Simulation summary

According to r2SCAN meta-GGA, ScGa4AlN6 (space group P3m1, #156) has a harmonic mean of the directional hole effective masses of 1.091 m₀.
At the DFT (PBEsol) level, ordered Sn0.5Si0.5O2 (space group P21, #4) (remark: doubtful) shows a harmonic mean of the directional hole effective masses of 5.234 m₀.
At the DFT (PBEsol) level, La2Lu2N3F3 (space group Pm, #6) shows a harmonic mean of the directional hole effective masses of 1.140 m₀.
At the r2SCAN meta-GGA level, TiSiC2 (space group P63mc) shows a harmonic mean of the directional hole effective masses of 1.835 m₀.
According to DFT (PBEsol), MgCd3Zn4O8 (space group P3m1, #156) (biaxial ε_∥ = +1%, (0001) plane) has a harmonic mean of the directional hole effective masses of 0.278 m₀, a strain-induced change in total energy of 1.119 meV atom⁻¹ and a mean in-plane stress σ_∥ (positive = tensile) of 1.498 GPa.
At the PBE+D4 level, In2GaAl3N6 (space group Cm) (-3.6% biaxial strain in the (001) plane) (remark: doubtful) shows a harmonic mean of the directional hole effective masses of 1.043 m₀.
According to DFT (PBE), thortveitite-type In2Ge2O7 has a harmonic mean of the directional hole effective masses of 1.283 m₀.
At the DFT (PBE) level, InGa2Al5N8 (space group P-42m, #111) (biaxial ε_∥ = -0.5%, (001) plane) (remark: doubtful) shows a harmonic mean of the directional hole effective masses of 0.558 m₀.